{"compound": "bare Ru(0001) facet", "system": "reaction SiH3(NiPr2) → SiH3* + NiPr2* (dissociative adsorption), 1.01 nm² supercell", "method": "r²SCAN+rVV10", "remark": "this method missed its lab check on barriers; a barrierless path may exist; a higher saddle may lie on the way; a lower path may exist; other bonds change too", "Ea (relative to the path's starting point) [eV]": 1.02, "relative energy of the transition state (zero = separated reactants) [eV]": -2.82, "Ea,rev [eV]": 0.35}
{"compound": "bare (111)-oriented rhodium surface", "system": "Cl atom (bonded to Ti, and to Rh of the surface; one of 2 alike) of intact adsorbed TiCl4, adsorption density 1.01 nm⁻²", "method": "RPBE ΔSCF on r²SCAN+rVV10 geometries", "remark": "its lab check passed, but had no case like this", "Cl 2p3/2 core-electron binding energy (CEBE) from EF on a scale anchored to one measured line [eV]": 198.40}
{"compound": "fluorine-terminated silicon (100) in the 2×1 reconstruction (one F at each end of every dimer)", "system": "one impact of a neutral 50 eV Ar atom, incident along the normal, on a line that passes 1.31 Å from Si 2.5 Å below the top and 0.63 Å from Si 3.9 Å below the top, slab at 0 K, depths below the host's highest atom, negative above it", "method": "r²SCAN molecular dynamics", "remark": "one trajectory, not a mean", "distance from the projectile to the nearest atom at 0.8 fs [angstrom]": 3.23, "distance from the projectile to the nearest atom at 5 fs [angstrom]": 2.77, "distance from the projectile to the nearest atom at 9.2 fs [angstrom]": 2.40, "distance from the projectile to the nearest atom at 13.4 fs [angstrom]": 2.17, "distance from the projectile to the nearest atom at 17.7 fs [angstrom]": 2.16, "distance from the projectile to the nearest atom at 21.9 fs [angstrom]": 2.38}
{"compound": "a-InGaZnO4 cooled at a rate of 3 × 10¹² K/s", "system": "O atom (bonded to 1 In, 1 Ga and 1 Zn; 2.48 Å from the defect) at interstitial H (charge -1; as H on metal; nearest metals Ga at 1.6 Å, Zn at 1.8 Å, Zn at 2.5 Å, Ga at 2.6 Å and Zn at 2.7 Å)", "method": "r2SCAN", "remark": "not checked against measurements; a learned potential made the glass; usually not the lowest form at this charge; without the cell's charged background, about 0.2 eV higher per unit of positive charge; with the core hole its sign may differ", "ΔEB(O 1s, initial state) with respect to the pristine-film O average [eV]": -0.84, "initial-state contribution to the O 1s binding energy shift, referenced to the same atom with no defect present [eV]": -0.31}
{"compound": "ZnTe", "system": "titanium substituting for zinc (Ti_Zn)", "method": "DD-RSH-CAM", "remark": "spin-orbit coupling matters here, and is left out; less sure for a partly filled d or f shell; this method missed its lab check", "(0/+1) thermodynamic transition level above the valence band edge [eV]": 0.69, "(0/+1) thermodynamic transition level below the conduction band edge [eV]": 2.12}
{"compound": "α-cristobalite SiO2(101) with 4.9 single silanols per nm²", "system": "surface O atom (bonded to H and Si, and to Ti of the adsorbate; 0.1 Å above the adsorbate-free surface's top heavy atom; one of 2 alike) beside intact adsorbed TiF4, coverage 0.61 per nm²", "method": "PBEsol ΔSCF on r²SCAN+rVV10 geometries", "remark": "its lab check passed, but had no case like this", "O 1s core-electron binding energy (CEBE) from the adsorbate-free substrate's vacuum level on a scale anchored to one measured line [eV]": 539.39, "oxygen 1s core-electron binding energy shift (ΔCEBE) from the same level in the substrate [eV]": 1.45}
{"compound": "gas-phase dissociative ionization e⁻ + Ni(CO)(PMe3) → Ni(PMe3)⁺ + CO + 2 e⁻", "method": "r²SCAN-D4//ωB97X-D3(BJ)", "remark": "not checked against measurements; the double hybrid and the other functionals disagree", "thermochemical onset at 0 K [eV]": 8.45}
{"compound": "pair of neutral Mg and As atoms in vacuum", "system": "most stable electronic state found within the spin-unrestricted approach", "method": "scalar-relativistic r²SCAN", "⟨S**2⟩ at r = 1.1 Å": 0.76, "⟨S**2⟩ at r = 1.2 Å": 0.76, "⟨S**2⟩ at r = 1.3 Å": 0.76, "⟨S**2⟩ at r = 1.4 Å": 0.76, "⟨S**2⟩ at r = 1.5 Å": 0.76, "⟨S**2⟩ at r = 1.6 Å": 0.81}
{"compound": "one titanium atom on an unsupported 1H-MoTe2 monolayer with a pair of tellurium vacancies stacked directly above one another in the two faces", "method": "rev-vdW-DF2 on r²SCAN+rVV10 geometries", "remark": "the same calculation in r2SCAN+rVV10 missed its lab check", "depth of the deepest binding site below the free-atom energy (positive if bound) [eV]": 5.17, "transition-state energy for penetration relative to the free atom [eV]": -4.14, "energy at the global minimum site vs. adatom on the pristine sheet [eV]": -3.21, "energy at the through-sheet saddle point with respect to an adatom on the defect-free sheet [eV]": -2.18}
{"compound": "gas-phase DEA reaction GaH3(CO) + e⁻ → GaH2(CO)⁻ + H", "method": "PBE0-D3(BJ)//ωB97X-D3(BJ)", "remark": "not checked against measurements", "thermochemical onset at 0 K [eV]": 1.79}
{"compound": "3C-SiC", "system": "platinum interstitial defect (Pt_i), optimal growth conditions for doping, Pt at -0.86 eV on a chemical-potential scale where the pure element is 0", "method": "r²SCAN with HSE06 band edges", "remark": "a lower state may be missing; an unsure finite-size correction; not checked against measurements", "ΔEf(q = +4) with the Fermi energy at the VBM [eV]": 8.26, "ΔEf(q = +3) with the Fermi energy at the VBM [eV]": 7.78}
{"compound": "gas-phase dissociation SiH(NsBu2)⁺ → Si(NsBu2)⁺ + H", "method": "ωB97M-V//ωB97X-D3(BJ)", "remark": "not checked against measurements", "dissociation energy at 0 K [eV]": 1.26}